Calculated properties

When the band of the antisymmetric N-H stretch of NH2 bonded to Hf (3 modes per cell) at the reacting site before the step N-H* + N-Hf(NH2)3* → (N)2Hf(NH2)2* + NH3 (earlier: HfCl4 binds at N-H and loses Cl as HCl, then NH3 replaces the grafted group's Cl with NH2, releasing HCl (three times)) on β-Si3N4(0001) covered with NH2 (6.0 nm⁻²) and NH (6.0 nm⁻²) (1.5 nm² cell) is calculated with r2SCAN+rVV10 (remark: such values missed their lab check in r2SCAN+rVV10), the harmonic wavenumber (intensity-weighted mean) is 3561 cm-1, the anharmonic wavenumber (Morse estimate) is 3402 cm-1 and the harmonic wavenumber with D in place of H is 2621 cm-1.
When Pt_B in zincblende BP in F-43m is calculated with G₀W₀@r2SCAN + r2SCAN relaxation energies (remark: spin-orbit coupling matters here, and is left out; less sure for a partly filled d or f shell; not converged with the cell's size; not checked against measurements), the transition level above valence band (+1/0) is 0.80 eV and the transition level above valence band (0/-1) is 1.74 eV.
When a Zn atom (with a share of the trapped electrons; neighbours O at 1.94, 2.11 and 2.26 Å; nearest metal Zn at 2.37 Å; 3.62 Å from the defect) at interstitial H (charge -1; as a hydroxyl; nearest metals Ga at 2.3 Å, Zn at 2.4 Å, Ga at 2.6 Å, Ga at 2.7 Å and Zn at 2.8 Å) in amorphous Ga-Zn oxide (Ga:Zn = 1:2) is calculated with r²SCAN (remark: such values missed their lab check; a learned potential made the glass; it may ionize in a larger cell; metals trap two of the electrons, and in HSE06 such forms are almost never as stable as charge +1), the quadrupole coupling C_Q of ⁶⁷Zn is -20.5 MHz and the field-gradient asymmetry η is 0.66.
We ran RPBE on an O vacancy (V_O) near the interface in La-doped HfO2 on SiO2 on Si(001) (1.0 Å into the amorphous HfO2 from interface 2, the first interface of SiO2 with HfO2, total charge 0, reaction: the O vacancy + H2 → 2 H on its cations) (remark: one path at one site in one model; not checked against measurements) and found that its forward barrier is 0.48 eV, its reverse barrier is 1.00 eV and its reaction energy (final less initial state) is -0.52 eV.
When a Ga atom (bonded to 4 O; 3.38 Å from the defect) at an O vacancy (charge +2; the missing O was bonded to 1 In and 2 Ga; nearest metals Ga at 2.4 Å, Ga at 2.6 Å, In at 2.6 Å, In at 3.0 Å and Ga at 3.1 Å) in indium gallium oxide (amorphous, 1 In per 5 Ga) is calculated with r²SCAN (remark: such values missed their lab check; a learned potential made the glass; includes a lasting rearrangement of the glass), the quadrupole coupling C_Q of ⁷¹Ga is -13.9 MHz and the field-gradient asymmetry η is 0.37.
We ran harmonic transition-state theory on RPBE//rev-vdW-DF2 on the reaction Ru(cymene)(tmm)* → Ru(cyclo[C(CH(CH3)2)CHCHC(CH2)CHCH])(tmm)* + H* on Ru(0001) precovered with 3.8 NH per nm² (1.59 nm² cell, cymene: p-cymene, tmm: trimethylenemethane) (remark: any barrier to entering the layer is left out; may be too fast, as any rise to the separated fragments isn't counted) and found that its log10 of the reaction probability per collision from the gas (300 °C, if the layer doesn't block it) is -24.0.
When the gas-phase dissociation NbCl4(OiPr) → NbCl4 + OiPr is calculated with r2SCAN-D4//ωB97X-D3(BJ) (remark: not checked against measurements), the bond dissociation energy at 0 K is 3.43 eV.
When O_i–Al_Zn in GaInO4Zn in P2/m (with its cations ordered, net spin 1 μB at charge 0 and 0 μB at charge -1) is calculated with DD-r2SCAN + one-dimensional multiphonon theory with HSE06 coupling (remark: one charge is never the lowest (negative U); depends on where the coupling is taken; such values missed their lab check badly, and real capture can be far faster), the direct multiphonon capture cross-section at 300 K (electron capture at charge 0) is 3.4e-16 cm².
When Va_Ga–S_N in GaN (net spin 3 μB at charge +1 and 2 μB at charge 0, in a metastable form at charge 0) is calculated with r²SCAN (remark: the spin is unsure; other motions may carry the capture; the carrier moves to other atoms on the way, and a lower barrier may exist; such barriers missed their lab check, and real ones can be far lower), the Marcus capture barrier (electron capture at charge +1) is 1.03 eV.
When the reaction Cl* + H* → HCl(g) (recombinative desorption) at two bonded surface atoms (In-Cl and P-H) on otherwise clean InP(110) (1.47 nm² cell) is calculated with transition-state theory on rev-vdW-DF2//r2SCAN+rVV10 (remark: r2SCAN+rVV10 missed its lab check on barriers; the products lie above the transition state), the log10 of the rate constant of crossing the barrier in s⁻¹ (400 °C) is 4.0, the log10 of the rate constant of crossing the barrier in s⁻¹ (550 °C) is 5.6 and the log10 of the rate constant of crossing the barrier in s⁻¹ (700 °C) is 6.8.
We ran ωB97M-V//r2SCAN+rVV10 on the ligand transfer F* + BCl3 → Cl* + BFCl2, which hands Cl to a top Hf atom (originally bonded to 6 F) on amorphous-state HfOF2 (1.39 nm² cell) (remark: not checked against measurements; one site of one small amorphous model) and found that its energy of the most strongly bound state found (relative to the separated reactants) is -1.40 eV and its reaction energy (from the most strongly bound state found to the separated products) is 1.04 eV.
When the band of the umbrella of SiH3 bonded to Ge (one mode per cell) at the reacting site after the step SiH3CH3(g) → SiH3* + CH3* (at the two atoms of one dimer (bare Si and bare Ge)) on otherwise H-covered Si(001)-2×1 (2.4 nm² cell) is calculated with GGA-PBEsol (remark: not checked against measurements; the product may have lower forms), the infrared intensity (per cell, field normal to the surface) is 110 km/mol.